{"formula": "In₃NAs₂(100)", "sg": "No. 44", "case": "thickness t = 8.0 Å", "xc": "PET-OMAD-S (machine-learned potential)", "surface energy γ [J m-2]": 0.55}